* Pb2CuAuO4 (P4/mmm): HISS electronic density of states near the Fermi level (within about 0.2 eV) 0.214 states/eV per atom
* Cu4SnTe4 (#121): r²SCAN electronic density of states near the Fermi level (within about 0.2 eV) 0.383 states/eV per atom